Calculations on orthorhombic TaVSe$_{5}$ [Pmn2$_{1}$] with rev-vdW-DF2 yield an energy of mixing from V2Se5 and Ta2Se5 in the Pmmn structure of 5.417 meV/atom.